Simulation summary

DFT-HSE06 predicts that Hf on Si's site near the interface of orthorhombic Hf0.5Zr0.5O2(100) on amorphous SiO2 (1.2 Å into the amorphous SiO2 from interface 2, at a site bonded to 4 O) (remark: one site in one model; its rebonding leaves an atom further out short of a bond; involves a charge at which the stack's own anions bond to each other; this method missed its lab check; includes rebonding) has a ΔQ (+2/0) of 12.0 amu^½ Å. ωB97M-V/SMD//B3LYP-D4 with no outer waters gives the aqueous species Cr(C₂H₆NO)(H₂O)₄²⁺ (octahedral, quartet, ligand bound by 1 alcohol O and 1 amine N; ligand, in any protonation state: ethanolamine) a highest occupied MO energy of -9.647 eV, a LUMO eigenvalue (state may have diffuse character) of 0.337 eV, an implicit solvation energy of -911.0 kJ/mol and a dipole moment relative to the centre of mass of 9.18 D. r2SCAN on HSE06 geometries predicts that Na on Mg's site next to a vacancy of O in MgO (space group Fm-3m) (charge 0, spin 1/2, about C4v symmetry, nucleus: Mg with 5 O at 2.03 to 2.09 Å, with the most spin) has a ²⁵Mg quadrupolar coupling constant CQ of 4.77 MHz and a Voronoi spin population of the atom of 0.154 electrons. rev-vdW-DF2 on r2SCAN+rVV10 geometries predicts that the reaction Ti-O + NH3 → Ti-NH2 + H-O of one molecule with one Ti-O bond in a-SrTiO₃ (at one 1.83 Å bond picked as typical, with the attacked Ti bonded to 5 O, and the leaving O to 2 Ti and 2 Sr at angles of 90°, 94° and 129° to the bond) (remark: barely checked against measurements; a learned potential made the glass; other bonds change too; probably about 0.2 eV too low, to judge by coupled cluster on molecules; the search is unsure in glasses with a metal; the attacked bond doesn't fully break) has a barrier height ΔE‡ relative to the infinitely separated molecule and glass of 1.87 eV. PBEsol ΔSCF on r2SCAN+rVV10 geometries predicts that a surface Ag atom (bonded to 9 Ag, and to Ti of the adsorbate; level with the adsorbate-free surface's top heavy atom; one of 2 alike) beside the adsorbed product of the step TiCl4 → TiCl3* + Cl* on adsorbate-free Ag(111) (coverage 0.87 per nm²) (remark: its lab check passed, but had no case like this; the product may have lower forms) has a BE(Ag 3d5/2) relative to the Fermi edge with single-line experimental calibration of 368.19 eV and a XPS chemical shift of Ag 3d5/2 from the substrate component of -0.12 eV. DFT-r2SCAN gives three-coordinated Si bonded to one Ge, one O and one Si near the interface of HfO₂/SiO₂ on Si₀.₇₅Ge₀.₂₅(001) biaxially strained to Si (0.6 Å into the Si0.75Ge0.25 from interface 1, the upper (001) face of Si0.75Ge0.25 against SiO2, total charge -1, reaction: Si-H → bare Si + H in a nearby bond) (remark: one path at one site in one model; the bonds that change differ from those named; the same calculation in HSE06 missed its lab check) a barrier height for the reverse reaction of 0.50 eV. DFT-r2SCAN predicts that B at the Σ11 (113)[1-10] symmetric tilt grain boundary in bcc W (one solute atom per 1.00 nm²) (remark: only its sign was checked against measurements) has a free-surface minus interface segregation energy per solute atom (Rice-Wang, negative = embrittling), with the most stable site on either fracture surface of 0.60 eV and a solute-induced change in work of separation, with the solute at its most stable site on either fracture surface of 0.10 J/m². r2SCAN on HSE06 geometries predicts that a pair made of a Si-for-Al substitution and a Zn-for-Al substitution in alpha-Al₂O₃ (space group R3̄c) (charge +1, spin 1/2, about C1 symmetry, nucleus: O with 3 Al at 1.87 to 1.94 Å and 1 Zn at 2.06 Å, 2.56 Å from the atom with the most spin) has a nuclear quadrupole coupling constant of ¹⁷O of -3.22 MHz and a Voronoi spin population of the atom of 0.175 electrons. DFT-r2SCAN gives an O atom (bonded to 1 In and 2 Ga; 3.09 Å from the defect) at an O vacancy (charge +2; the missing O was bonded to 1 In and 2 Ga; nearest metals Ga at 1.7 Å, Ga at 2.3 Å, In at 2.5 Å, Ga at 3.0 Å and Ga at 3.2 Å) in amorphous ternary oxide containing indium and gallium in a mole ratio of 1 to 5 (remark: not checked against measurements; a learned potential made the glass; without the cell's charged background, about 0.2 eV higher per unit of positive charge; with the core hole its sign may differ) an initial-state contribution to the O 1s binding energy shift from the average over O atoms in the defect-free film of 0.18 eV and an initial-state oxygen 1s core-electron binding energy minus that of the same atom without the defect of 0.10 eV. RPBE//rev-vdW-DF2 predicts that the reaction Rh(acac)(cod)* → Rh(cyclo[CCH2CH2CHCHCH2CH2CH])(acac)* + H* on Rh(211) (acac: acetylacetonate, cod: 1,5-cyclooctadiene) (remark: this method puts whole depositions too far uphill; an adsorbate's ring lies on the surface, and has nearly left its metal) has a surface reaction energy ΔE, each adsorbate in its own cell of -0.30 eV. PW6B95-D3(BJ)//ωB97X-D3(BJ) predicts that ReF₆ + H₂O₂ → Re(OOH)F₅ + HF (gas-phase protonolysis) (remark: the same calculation in ωB97M-V missed its lab check on transition metals' reaction enthalpies; strong spin-orbit coupling is left out) has a ΔH_rxn at 298 K of -27.2 kJ/mol. DFT-r2SCAN predicts that a pair made of the H interstitial and the H interstitial in AlAs (charge 0, nearly D2d symmetry, local vibrational mode: the highest of 3, mainly a stretch of H-H) has a ν_anh(0→1) of the uncoupled mode of 3628 1/cm, a first-overtone band position including anharmonicity of 6921 1/cm, an anharmonic fundamental frequency with both H atoms replaced by D of 2634 1/cm, an anharmonic isotopic frequency ratio ν_H/νD of 1.377 and a relative anharmonic correction to the harmonic frequency of -8.1 %. harmonic transition-state theory on RPBE//rev-vdW-DF2 predicts that the reaction Cu(C2H5)* → Cu* + C2H5* on Al/Cu-terminated η2-CuAl(001) (axes b < c < a) has a log10(k1/s⁻¹), forward step, T = 200 °C of 7.1, a log10(k1/s⁻¹), forward step, T = 300 °C of 8.1, a log10(k1/s⁻¹), forward step, T = 400 °C of 8.8 and a log10 kb (s⁻¹ per site, unit coverages) at 300 °C of 7.9. ωB97M-V without VV10//ωB97X-D3(BJ) gives gaseous CrCpF (name: (cyclopentadienyl)fluorochromium) a μ_tot of 3.02 D. DFT-PBEsol gives BeTe (space group F4̄3m) (in tension along [100], other stresses relaxed) (remark: past the first instability in r2SCAN) a true stress in tension at 30% strain of 21.3 GPa, a true stress in tension at 32.5% strain of 22.4 GPa, a true stress in tension at 35% strain of 23.3 GPa, a true stress in tension at 37.5% strain of 23.9 GPa, a true stress in tension at 40% strain of 24.4 GPa and a true stress in tension at 42.5% strain of 24.6 GPa. PBEsol on rescaled r2SCAN geometries gives carbon trapped by the nitrogen vacancy in AlTi₂N (space group P6₃/mmc) (C next to 6 Ti) (remark: not checked against measurements; the lowest interstitial has a host atom off its site, which may take a high barrier to reach; in the undisturbed crystal it would dissolve less, bind to vacancies more strongly and perhaps move faster) a binding energy Eb between the vacancy and the C interstitial (zero-point vibrations omitted, positive if binding is favourable) of 3.74 eV and an Eb(C–vacancy) for interstitial C (positive = bound, incl. r²SCAN ZPE) of 3.74 eV. ωB97M-V/SMD//B3LYP-D4 predicts that the third transition state in the aqueous cleavage of the Si-Si bond of SiH(OH)2-SiH3 (a cluster model of silicon) by OH⁻ with N(CH3)4⁺ (3 further explicit waters, etchant at 1 mol/L, its parts already together, associative path; at this point: H transfer) has an IAO partial charge of the central Si of 1.64 e and an IAO-derived partial atomic charge on the Si being displaced of -0.05 e. G0W0@ωB97X-D3(BJ)//ωB97X-D3(BJ) gives gaseous SnMe3(SiMe3) (name: trimethyl(trimethylsilyl)tin) (remark: not checked against measurements) a binding energy of occupied level 8 counted down from the HOMO, degenerate levels counted once of 16.0 eV, a binding energy of occupied level 9 counted down from the HOMO, degenerate levels counted once of 21.6 eV, a binding energy of occupied level 10 counted down from the HOMO, degenerate levels counted once of 22.0 eV, a binding energy of occupied level 11 counted down from the HOMO, degenerate levels counted once of 22.1 eV and a binding energy of occupied level 12 counted down from the HOMO, degenerate levels counted once of 22.9 eV. DFT-PBEsol predicts that carbon diffusion along the CSL heterointerface of Rh(111) and Ti(0001) (matched at 16:13 surface cells, rotated by 13.9°, Ti strained by 1.6% and 1.6%) (remark: the same calculation in r2SCAN missed its lab check; an idealized interface; the defect probably lies lower away from the interface) has an interstitial C energy relative to the most stable C site there of 0.00 eV. ωB97M-V/SMD//B3LYP-D4 with 12 explicit outer waters gives [Ga(C₂H₈N₂)₃]³⁺ in aqueous solution (octahedral, singlet, ligand bound by 6 amine N; ligand, in any protonation state: ethylenediamine) a combined IAO charge of all outer-sphere H2O molecules of 0.32 e. r2SCAN+rVV10 on rev-vdW-DF2 geometries predicts that an ordered monolayer of the carboxylic acid C7HF5O2 (R-COOH → RCOO* + ½ H2, R = pentafluorophenyl) on clean (110) facet of RuAl (2.66 molecules per nm², 1 per cell) (remark: not checked against measurements; r2SCAN+rVV10's magnetism here may be an artefact) has an average reaction energy per adsorbate (uncoated surface and gas as reference, negative = favourable) of -1.79 eV and a bare-substrate work function of 4.81 eV. DFT-r2SCAN predicts that an O atom (of a hydroxyl; neighbours Zn at 2.20 Å (which has 4 O), In at 2.24 Å (6 O), In at 2.26 Å (5 O); H at 0.968 Å; 0.97 Å from the defect) at interstitial H (charge -1; as a hydroxyl; nearest metals In at 2.6 Å, Zn at 2.6 Å, In at 2.7 Å, Ga at 2.8 Å and Ga at 3.0 Å) in amorphous In-Ga-Zn oxide (In:Ga:Zn = 3:2:1) (remark: such values missed their lab check; a learned potential made the glass; it may ionize in a larger cell; metals trap two of the electrons, and in HSE06 such forms are almost never as stable as charge +1) has an electric quadrupole coupling constant C_Q of the O-17 nucleus of -7.07 MHz and an EFG asymmetry parameter η of 0.41. PBEsol on HSE06 geometries gives a Mg-for-Ge substitution in alpha-quartz GeO₂ (space group P3₁21) (charge -1, spin 1/2, about C2 symmetry, nucleus: O with 1 Ge at 1.74 Å and 1 Mg at 1.96 Å, with the most spin, mean of 2 alike) an isotropic ¹⁷O hyperfine constant A_iso of -17.1 MHz, a uniaxial hyperfine constant b of the oxygen-17 nucleus (A∥ = a + 2b) of -62.1 MHz, a nuclear quadrupole coupling constant of ¹⁷O of 7.18 MHz and a Voronoi spin population of the atom of 0.420 electrons. DFT-r2SCAN gives an additional O atom in a-Hf₄₁Si₁₁N₄₈ (in one cell, at the most stable site, with nearby atoms Hf 2.13, Hf 2.18, Hf 2.21, Hf 2.34, Hf 2.35 Å away) (remark: a learned potential made the glass) a frequency of the lowest of three localized O vibrations with the host held fixed of 419 1/cm, a frequency of the second-lowest of the three oxygen vibrational modes with the host held fixed of 499 1/cm and a frequency of the highest of three localized O vibrations with the host held fixed of 512 1/cm. r2SCAN with half a core hole predicts that an O atom (of a hydroxyl; neighbours In at 2.14 Å (which has 5 O), In at 2.17 Å (6 O); H at 0.966 Å; 0.97 Å from the defect) at interstitial H (charge +1; as a hydroxyl; nearest metals In at 2.8 Å, Zn at 2.8 Å, In at 2.9 Å, Ga at 3.4 Å and In at 3.7 Å) in amorphous 10:1:1 indium-gallium-zinc oxide (remark: such values missed their lab check; a learned potential made the glass; includes a lasting rearrangement of the glass) has an O K-edge XAS onset shift vs. the same atom in the defect-free structure of 1.55 eV and an E_centroid(with defect) − E_centroid(without defect) for the same atom's O K-edge absorption of 1.40 eV. DFT-r2SCAN gives a freestanding 1.3 nm thick membrane with (0001) surface orientation, made of TaN (space group P6̄m2) (9 atomic layers, both faces Ta-terminated, with 6.7 Cl atoms/nm² adsorbed in an ordered layer on the top face, 300 K, current along [11-20]) (remark: not checked against measurements; a slightly lower magnetic state may exist; the adsorbed atoms are so close that they probably repel and overlap) a ballistic electrical conductance per unit transverse length of 4.75 G₀/nm, a specific ballistic conductance Gb/A of 0.284 ×10¹⁵ S/m², a ballistic G/A as a fraction of the bulk value of 7.93 and a bulk-normalized conductivity (CRTA, same τ as bulk) of 6.44. r2SCAN with HSE06 band edges gives a Ge-for-Zn substitution in ordered Mg₀.₁₂₅Zn₀.₈₇₅Se (space group F4̄3m) (an ordered alloy, on the 4b site with 4 Se neighbours at a mean 2.47 Å) (remark: a further charge may be stable) a most positive stable charge state of 2 e and a lowest stable charge state q of 0.00 e. r2SCAN+rVV10 predicts that Si(111):F (one F atop each top-layer Si atom) at an added F coverage of 3.5 per nm² (1.15 nm² cell) (remark: a rebuilt layer, which a real surface needn't reach) has a number of back bonds broken in the simulation cell of 7. r2SCAN molecular dynamics predicts that the recoil ejection of SO from the surface of monolayer of MoS2, then modified (S replaced by 2 O: 2.9 per nm²) (kick along the outward normal to the group SO as a whole, which has 2 S-O bonds to the surface and whose S lies 0.87 Å below the highest atom, 1.40 nm² cell at 0 K, one trajectory after a recoil of 2.449 eV, the departing fragment being the kicked atoms with any ligands that hung on them, less any that have broken away) (remark: may be off, as the trajectory didn't conserve energy well) has a height gained by the departing fragment at t = 19.81 fs of 0.57 angstrom, a height gained by the departing fragment at t = 40.81 fs of 1.03 angstrom, a height gained by the departing fragment at t = 67.81 fs of 1.51 angstrom, a height gained by the departing fragment at t = 103.81 fs of 2.01 angstrom, a height gained by the departing fragment at t = 163.81 fs of 2.51 angstrom and a height gained by the departing fragment at t = 394.8 fs of 3.01 angstrom. DFT-PBEsol predicts that CdTe (space group F-43m) (in shear on (001) along [100], other stresses relaxed) has a τ_true(γ = 1.4%) of 0.28 GPa, a τ_true(γ = 3.5%) of 0.69 GPa, a τ_true(γ = 7%) of 1.40 GPa, a τ_true(γ = 10.5%) of 2.09 GPa, a τ_true(γ = 14%) of 2.77 GPa and a τ_true(γ = 17.5%) of 3.45 GPa. G0W0@ωB97X-D3(BJ)//ωB97X-D3(BJ) gives gaseous AlFBr2 (name: dibromofluoroaluminium) a binding energy of occupied level 1 counted down from the HOMO, degenerate levels counted once of 11.3 eV. rev-vdW-DF2 gives the band of the rock of CH3 bonded to Sn (the higher in wavenumber of 2 such; 2 modes per cell) at the reacting site after the step O-SnMe3* + H2O → O-SnMe2(OH)* + CH4 (earlier: SnMe4 binds at O-H and loses Me as CH4) on a-InGaZnO₄ (6.9 OH/nm²) (1.2 nm² cell) (remark: not checked against measurements; one small patch, and a learned potential made the glass; the product may have lower forms) an integrated IR absorption intensity per cell, polarised along the surface normal of 20 km/mol.